Computed values

| formula | space group | functional | result |
|---|---|---|---|
| tetragonal Au5 Sn1 Zn4 | P4/mmm | r2SCAN | nearest neighbours (Au–Zn) 2.73 Å; nearest neighbours (Au–Sn) 3.08 Å |
| La3NiRh8 | R-3m | r2SCAN | nearest neighbours (Rh–Rh) 2.62 Å; nearest neighbours (Ni–Rh) 2.65 Å; nearest neighbours (La–Rh) 3.04 Å |